{"formula": "In3Al2Sb3As2", "sg": "Cm, #8", "case": "under biaxial strain of +2% in the (001) plane", "xc": "HSE06 hybrid DFT", "calculated Eg [eV]": 0.7}
{"formula": "Ti6ZnGa", "sg": "Pm-3", "case": "+3% biaxial strain in the (001) plane", "xc": "SOGGA", "calculated Eg [eV]": 0.0}
{"formula": "Ru3Cu2Co7", "sg": "P3m1", "case": "on the lattice of Ru3Al2Co7", "xc": "BEEF-vdW", "calculated Eg [eV]": 0.0}
{"formula": "BaMn2F6", "sg": "P-31m", "case": "on the lattice of PbMn2F6", "xc": "HSE06 hybrid DFT", "remark": "doubtful: two programs disagree under PBEsol", "calculated Eg [eV]": 4.6}